DFT results

With r²SCAN+D3(BJ), we obtain for In3SbTe6 [R3m] a density of electronic states g(E) within roughly 0.2 eV on either side of the Fermi level of 0.196 states/eV per atom. Calculations on Ni6PtFe [P4/mmm] (-4.5% (001) biaxial strain, out-of-plane dimension fixed) with WC yield a density of electronic states g(E) within roughly 0.2 eV on either side of the Fermi level of 1.193 states/eV per atom, a DOS spin polarization near E_F of -50.66 % and a maximum spin magnetic moment on a single atom of 2.649 Bohr magnetons. Calculations on InGa4P2Bi3 [R3m] with r²SCAN+rVV10 yield a density of electronic states g(E) within roughly 0.2 eV on either side of the Fermi level of 0.082 states/eV per atom. With revPBE, we obtain for CuIrLa2Sb4 [P-4m2] a density of electronic states g(E) within roughly 0.2 eV on either side of the Fermi level of 0.639 states/eV per atom. Calculations on BiNbBaNaO6 [F-43m] (at p = 4 GPa) with rSCAN yield a density of electronic states g(E) within roughly 0.2 eV on either side of the Fermi level of 0.163 states/eV per atom. Calculations on InAgOSe [P3m1] with LDA yield a density of electronic states g(E) within roughly 0.2 eV on either side of the Fermi level of 0.480 states/eV per atom. Calculations on Sn2GeSi [Pmm2] (+3% (001) biaxial strain, out-of-plane dimension fixed) with GGA-PBE (remark: doubtful) yield a density of electronic states g(E) within roughly 0.2 eV on either side of the Fermi level of 0.076 states/eV per atom. With r²SCAN, we obtain for Ge2Nb3C3Sn2 [R3m] a density of electronic states g(E) within roughly 0.2 eV on either side of the Fermi level of 0.657 states/eV per atom. Calculations on double perovskite AgKCs2F6 with PBE+D4 yield a density of electronic states g(E) within roughly 0.2 eV on either side of the Fermi level of 1.049 states/eV per atom. With GGA-PBEsol, we obtain for NiCoRuSi6 [P3m1] a density of electronic states g(E) within roughly 0.2 eV on either side of the Fermi level of 0.345 states/eV per atom. With GGA-PBE, we obtain for orthorhombic CoSe2 [Pnnm] a density of electronic states g(E) within roughly 0.2 eV on either side of the Fermi level of 0.745 states/eV per atom, a DOS spin polarization near E_F of -6.23 %, a maximum spin magnetic moment on a single atom of 0.406 Bohr magnetons, a directionally averaged bare plasma frequency of 3.454 eV and a product of resistivity and electron mean free path, averaged over directions of 14.71 10⁻¹⁶ Ω m². With TPSS, we obtain for molybdenum monophosphide (MoP) [P6_3/mmc] (starting from the wurtzite structure) a density of electronic states g(E) within roughly 0.2 eV on either side of the Fermi level of 0.961 states/eV per atom and an avg. Fermi velocity v_F of 3.915 10⁵ m/s.